We ran PBE+D3(BJ) on ordered AlSe0.5S0.5 (space group R3m) and found that its volume is 22.9 Å³ per atom.
We ran PET-OMat-S (machine-learned potential) on Li4AgInSn2 (space group R-3m) (+0.75% [11-20] uniaxial strain) and found that its volume is 18.6 Å³ per atom.
We ran MACE-MPA-0 (machine-learned potential) on ordered Sn0.5Si0.5C (space group P3m1) (-0.75% (0001) biaxial strain) and found that its energy relative to the unstrained structure is 1.564 meV atom⁻¹ and its average in-plane stress (σxx + σyy)/2 (tensile > 0) is -2.465 GPa.
We ran PBEsol on AgCuSn (space group I4mm) (at 8 gigapascals) and found that its volume is 16.1 Å³ per atom.